compound  case  method  remark  transition level below conduction band (+1/-1) [eV]
N occupying the oxygen site in underdense a-InGaZnO4 (ρ = 4.75 g cm⁻³)  parent site O, CN = 3: Ga (1.80 Å), Zn (1.91 Å), Zn (2.10 Å)  HSE06  a learned potential made the glass; not checked against measurements, and a related check on crystals missed; the RPA puts such levels lower in energy; one site in one model  0.99